DFT results

compound; space group; case; theory; remark; result
adsorbed NH2 on Ir(111) with preadsorbed Cl at 7.8 atoms/nm²; -; A = 1.03 nm²; rev-vdW-DF2; "the layer rearranges into a higher form than its reference, and a lower one may exist; the search may have missed a lower arrangement of the layer"; "net charge of the adsorbed species by Bader analysis -0.11 e; ΔΦ (after minus before adsorption) -0.26 eV; highest-frequency harmonic mode of the adsorbate 3210 cm-1"
tetragonal TiPbO3; P4mm, No. 99; Au interstitial; r²SCAN with HSE06 band edges; "a lower state may be missing; spin-orbit coupling matters here, and is left out; less sure for a partly filled d or f shell; the host's gap is unsure"; "transition level ε(+/3+) measured from the VBM 1.22 eV; transition level ε(+/3+) measured down from the CBM 1.84 eV"
first intermediate in the aqueous oxidation of the Ge-Si bond of Ge(SiH3)(OH)2-SiH3 (a cluster model of SiGe) by HO2⁻; -; "2 further explicit waters, etchant at 1 mol/L, multistep oxidation; at this point: with the bond whole"; B3LYP-D4/C-PCM; -; interatomic distance r(Ge-Si) for the bond to the departing group 2.692 Å
a-InGaZnO (In:Ga:Zn = 4:1:1); -; "In atom (neighbours O at 2.12, 2.16, 2.19, 2.20 and 2.21 Å; H at 1.80 Å; nearest metal In at 2.96 Å; 1.8 Å from the defect) at an O vacancy holding two H (charge 0; as two H on metals; the missing O was bonded to 4 In; nearest metals In at 2.1 Å, In at 2.2 Å, In at 2.3 Å, In at 2.4 Å and Ga at 3.2 Å)"; r²SCAN; "such values missed their lab check, which had only other elements; a learned potential made the glass"; "¹¹⁵In quadrupolar coupling constant C_Q -180 MHz; electric field gradient asymmetry parameter 0.30"
atomic fluorine incorporated interstitially just below the Al-terminated (100) facet of NiAl; -; 1.5 × 10¹⁴ F atoms/cm², most stable position down to a depth of 2.15 Å; r²SCAN+rVV10 on rescaled rev-vdW-DF2 geometries; "the same calculation in rev-vdW-DF2 missed its lab check on pure metals; the clean slab may be magnetic"; absorption energy E_abs of F referenced to HF(g) − 1/2 H2(g) (negative when exothermic) 2.01 eV
Br-passivated Si(001)-(2×1); -; neutral Te atom on Si's site, surface supercell of 2.36 nm²; HSE06-D3(BJ)//r²SCAN+rVV10; "r2SCAN+rVV10 missed its lab check; its electronic state is in doubt"; "E(top layer) − E(layer 9) -1.03 eV; E_seg(9→2), negative = favourable -0.45 eV; segregation energy from the ninth to the third atomic layer (between the dimer rows), negative if favourable 0.00 eV; energy change on moving the atom from the ninth to the fourth layer, between dimer rows -0.09 eV; E_seg(9→4), site below a dimer row, negative = favourable 0.00 eV; segregation energy from layer 9 to layer 6, negative if favorable 0.01 eV"
AlCpCl2(ads) → AlCl2(ads) + C5H5(ads) on Al/Ir-terminated IrAl (110); -; -; harmonic transition-state theory on r²SCAN+rVV10//rev-vdW-DF2; "the same calculation in rev-vdW-DF2 missed its lab check on barriers; an adsorbate's ring lies on the surface, and has nearly left its metal"; "lg(k_fwd/s⁻¹) at 200 °C 3.6; lg(k_fwd/s⁻¹) at 300 °C 5.6; lg(k_fwd/s⁻¹) at 400 °C 6.9"
SiHCH3 adsorbed on Mo/Si-terminated tetragonal MoSi2(110); -; -; rev-vdW-DF2; -; "net charge of the adsorbed species by Bader analysis -0.24 e; adsorbate-induced work function change, one adsorbate per 1.25 nm² -0.29 eV; highest-frequency harmonic mode of the adsorbate 3042 cm-1"
O on C's site near the interface of nitrided SiO2 on the polar faces of 4H-SiC; -; 0.9 Å inside 4H-SiC at interface 1 with nitrided SiO2 (Si face, (0001)); HISS; "one site in one model; the same calculation in HSE06 missed its lab check"; "thermodynamic transition level ε(+2/+1) relative to the 4H-SiC valence band maximum 2.17 eV; thermodynamic transition level ε(+1/0) relative to the 4H-SiC valence band maximum 2.45 eV"
AlN; -; complex formed by a B dopant on an Al site and a Hf dopant on an Al site, charge 0, spin 1/2, about C1 symmetry, nucleus: Al with 4 N at 1.89 to 1.90 Å, 5.33 Å from the atom with the most spin; DD-PBE0 on HSE06 geometries; -; "²⁷Al C_Q 1.46 MHz; Voronoi atomic spin population ρ 0.011 electrons"
NbP; I41md; free-standing 1.09 nm thick (112) film, 10 atomic layers, unlike faces with the top one Nb-terminated, with 3.4 F atoms/nm² adsorbed in an ordered layer on the top face; PBEsol on rescaled r²SCAN geometries; functionals differ widely on its moments; Fermi-level DOS normalized per conductor atom 0.475 states/(eV atom)
bare monoclinic ZrO2(001); -; ordered monolayer of the thiol C10H5F17S (R-SH → RS* + H*, R = 1H,1H,2H,2H-perfluorodecyl, H* on a surface anion), 1.86 molecules per nm², 1 per cell; rev-vdW-DF2; this kind of calculation missed its lab check; molecular layer thickness, taken as the vertical distance from the uncoated surface's top atom to the layer's top atom, H not counted 8.2 Å
aqueous cleavage of the Si-O bond of SiF-O at a corner of the cube Si8O12, whose other corners bear H (a cluster model of SiO2) by HF2⁻; -; microsolvated by 3 extra waters, 1 mol/L etchant, associative route; ωB97M-V/SMD//B3LYP-D4; this method missed its lab check; "Gibbs free energy change at 25 °C on going from the separated reactants to transition state 4 (breaking of the Si-O bond) 19.9 kJ/mol; G(product complex) − G(separated reactants) at 25 °C -4.3 kJ/mol"
dicobalt hexacarbonyl tert-butylacetylene adsorbed on fluorinated rutile TiO2(110), with 5.2 terminal F and 5.2 bridging F per nm²; -; coverage 0.65 per nm², intact; r²SCAN+rVV10; "the gap nearly closes, so it's sensitive to the cell and method; the surface is metastable, as it has a lower form"; "minimum nonbonded H(ads)···Ti(surf) distance 3.15 Å; largest Δd(Co-C) on adsorption 0.080 Å; largest Co-Co bond length change upon adsorption -0.061 Å; largest C-C bond length change upon adsorption -0.020 Å"
AlSc; Pm-3m, No. 221; vacancy-mediated migration of Sn, initial Sn substitution on the Sc sublattice with an Sc vacancy, most stable pair places Sn on an Al site, chemical-potential bounds set by the pure elements or zero vacancy formation energy, no other compounds considered; optB86b-vdW on r²SCAN geometries; "the same calculation in r2SCAN missed its lab check; the whole cell distorts, so it may depend on the cell's size; may not be converged with the cell's size; an upper bound; diffusion in real samples may be far faster"; "diffusion activation energy at the equilibrium vacancy concentration under Sc-rich conditions 2.06 eV; diffusion activation energy at the equilibrium vacancy concentration under Al-rich conditions 1.11 eV"
single Pd adatom on a freestanding 1T-HfSe2 monolayer; -; -; dielectric-dependent range-separated hybrid r²SCAN; "depends on the cell's size; such values missed their lab check"; "transition level ε(+/2+) measured from the VBM -0.06 eV; transition level ε(+/2+) measured down from the CBM 2.12 eV; ε(+2/+1) vs. vacuum -6.56 eV; transition level ε(0/+) measured from the VBM -0.01 eV; transition level ε(0/+) measured down from the CBM 2.06 eV; ε(+1/0) vs. vacuum -6.50 eV"